| Crystal | Space group | System | Theory | Work function [eV] |
|---|---|---|---|---|
| Hf2PdH2 (1 0 1) | I4/mmm | 9.2 Å thick film | PBEsol | 3.73 |